DFT results

Within r²SCAN+rVV10, a loss peak (mostly the O-H stretch of OH bonded to Si; the higher in wavenumber of 2 such) in the infrared difference spectrum (after less before, reacting groups only, field normal to the surface, 20 cm-1 line width) of the step O-H* + SiCl4 → O-SiCl3* + HCl on amorphous SiO2 with 4.1 OH per nm² (1.5 nm² cell) (remark: not checked against measurements; one small patch, and a learned potential made the glass; the product may have lower forms) is found to have an IR band strength lost per cell, taken as that of one line with the same peak amplitude of 60 km/mol.
Within r²SCAN+rVV10, a loss peak (mostly the symmetric N-H stretch of NH2 bonded to Si) in the infrared difference spectrum (after less before, reacting groups only, field normal to the surface, 20 cm-1 line width) of the step N-H* + HfCl4 → N-HfCl3* + HCl on (2×1)-reconstructed Si(100) surface with each dimer capped by one NH₂ and one H and all NH₂ on the same side of the row (in-plane cell area of 1.2 nm²) (remark: not checked against measurements; this method's intensities are noisy on Si and Ge, and weak ones by twofold or more; the product may have lower forms) is found to have an IR band strength lost per cell, taken as that of one line with the same peak amplitude of 16 km/mol.